Computed values

Compound, System, Method, Remark, Result
N on O's site in a stack of amorphous SiO2 between TaN(001) electrodes with 4.0 more O per nm², "9.5 Å from the electrode's outer plane at interface 1, in the amorphous SiO2, at a site bonded to 2 Si, 8.0×10¹³ per cm²", r²SCAN, one site in one model; not checked against measurements, formation energy at the electrode's Fermi level (against N2 molecules and O2 molecules) 4.98 eV
F substituting for N in a TiN(001)/monoclinic HfO2(010)/TiN(001) stack carrying 7.5 extra O atoms per nm², "in the electrode's outer plane at interface 1, at a site bonded to 5 Ti, 9.4×10¹³ per cm²", LAK, one site in one model; includes a wider rearrangement of the stack; not checked against measurements, formation energy at the electrode's Fermi level (against F2 molecules and N2 molecules) -3.65 eV
Y on Hf's site in a stack of monoclinic HfO2(010) between Mo(110) electrodes, "2.6 Å from the electrode's outer plane at interface 1, at a site bonded to 1 Mo + 5 O, 9.4×10¹³ per cm²", r²SCAN, one site in one model; not checked against measurements, formation energy at the electrode's Fermi level (against hcp Y and hcp Hf) -0.45 eV
interstitial H in a TiN(001)/a-Al2O3/TiN(001) stack with an excess of 5.2 O per nm², "3.2 Å inside the electrode from interface 1, 8.6×10¹³ per cm²", HSE, one site in one model; not checked against measurements, formation energy at the electrode's Fermi level (against H2 molecules) 2.32 eV
Ti_Hf in a-HfO2 between ruthenium electrodes with (0001) surfaces, "2.8 Å from the electrode's outer plane at interface 1, at a site bonded to 5 O + 3 Ru, 10.5×10¹³ per cm²", HSE, one site in one model; includes a wider rearrangement of the stack; run without spin; a hybrid's energy for a metal is a doubtful reference; not checked against measurements, formation energy at the electrode's Fermi level (against hcp Ti and hcp Hf) 0.98 eV
H on O's site in a stack of amorphous ZrO2 between TiN(001) electrodes with 5.2 more O per nm², "1.9 Å from the electrode's outer plane at interface 1, at a site bonded to 1 Ti + 2 Zr, 8.6×10¹³ per cm²", r²SCAN, one site in one model; includes a wider rearrangement of the stack; not checked against measurements, formation energy at the electrode's Fermi level (against H2 molecules and O2 molecules) 4.49 eV